## the coincidence interface of Al(111) with Al2-terminated α-Al2O3(0001), matched at 3:1 surface cells, rotated by 30°, Al2O3 strained by 2.8% and 2.8%
DFT-PBEsol results
remark: not checked against measurements; an idealized interface; the interface's composition is only metastable
cleavage work within the aluminum, leaving the interfacial aluminum layer attached: 1.80 J m⁻²

## coincidence interface of Al(111) with Ti(0001), 13:12 interface supercell, azimuthal rotation 16.1°, misfit strain of 0.2% and 0.2% taken up by Ti
r2SCAN+rVV10 results
remark: not checked against measurements; an idealized interface; a lower structure may exist; the misfit has moved into the conductor
cleavage work within the aluminum, leaving the interfacial aluminum layer attached: 2.25 J m⁻²